1. Y2SbTe (space group P4/mmm): PET-OMAD-S (machine-learned potential) G_H 31.00 GPa, Young's modulus (Voigt–Reuss–Hill average) 80.06 GPa, elastic constant C11 103.9 GPa, elastic constant C12 74.15 GPa, elastic constant C13 13.00 GPa, elastic constant C33 167.4 GPa
2. GaInBSb₃ (space group No. 44): PET-MAD-S 1.6 (machine-learned potential) G_H 30.92 GPa, Young's modulus (Voigt–Reuss–Hill average) 78.74 GPa, Poisson's ratio (Voigt–Reuss–Hill average) 0.273, empirically estimated Vickers hardness 4.669 GPa, polycrystalline longitudinal sound velocity 4.128 km/s, aggregate shear-wave velocity V_S 2.305 km/s
3. KCd2InSe2S2 (space group Fmm2): PET-OMat-S+D3(BJ) (machine-learned potential) G_H 7.98 GPa, Young's modulus (Voigt–Reuss–Hill average) 21.90 GPa, Poisson's ratio (Voigt–Reuss–Hill average) 0.373, polycrystalline longitudinal sound velocity 2.978 km/s, aggregate shear-wave velocity V_S 1.342 km/s, θ_D^el 148.1 K
4. tantalum titanium vanadium nitride TaTiVN₃ (space group No. 174): SevenNet-0 (machine-learned potential) G_H 67.90 GPa, Young's modulus (Voigt–Reuss–Hill average) 187.6 GPa, elastic constant C11 334.5 GPa, elastic constant C12 223.1 GPa, elastic constant C13 191.1 GPa, elastic constant C33 510.0 GPa
5. CaSiTeO₆ (space group No. 188): MACE-MPA-0 (machine-learned potential) G_H 51.76 GPa, Young's modulus (Voigt–Reuss–Hill average) 135.0 GPa, elastic constant C11 265.4 GPa, elastic constant C12 111.8 GPa, elastic constant C13 43.38 GPa, elastic constant C33 160.7 GPa
6. RhCd2 (space group P4/mmm): MACE-MPA-0 (machine-learned potential) G_H 34.36 GPa, Young's modulus (Voigt–Reuss–Hill average) 88.50 GPa, maximum phonon frequency at Γ (simulation cell) 196.2 cm⁻¹, Poisson's ratio (Voigt–Reuss–Hill average) 0.288, polycrystalline longitudinal sound velocity 3.735 km/s, aggregate shear-wave velocity V_S 2.038 km/s
7. Sr₄ZnCdBi₄ intermetallic (space group No. 8): DFT-PBEsol G_H 16.24 GPa, Young's modulus (Voigt–Reuss–Hill average) 41.30 GPa, maximum phonon frequency at Γ (simulation cell) 149.0 cm⁻¹, enthalpy of mixing ΔH_mix from the Cmc21 end members Sr₂CdBi₂ and Sr₂ZnBi₂ 2.258 meV atom⁻¹, Poisson's ratio (Voigt–Reuss–Hill average) 0.271, polycrystalline longitudinal sound velocity 2.765 km/s
8. SnTeSe₄ (space group No. 12): PET-OMat-S+D3(BJ) (machine-learned potential) G_H 17.66 GPa, Young's modulus (Voigt–Reuss–Hill average) 45.27 GPa, Poisson's ratio (Voigt–Reuss–Hill average) 0.282